Within r2SCAN, P at the Σ17 (410)[001] symmetric tilt grain boundary in fcc Cu (most stable interstitial site, one solute atom per 0.79 nm²) (remark: this method missed its lab check) is found to have an energy of the segregated solute minus that of the solute on a substitutional site in bulk Cu of -0.51 eV.